* LiIn (Fd-3m): optB88-vdW electronic density of states near the Fermi level (within about 0.2 eV) 0.242 states/eV per atom, avg. Fermi velocity vF 6.359 10⁵ m/s
* LiS (P63/mmc): GGA-PBEsol (remark: doubtful) low-frequency dielectric constant 11.5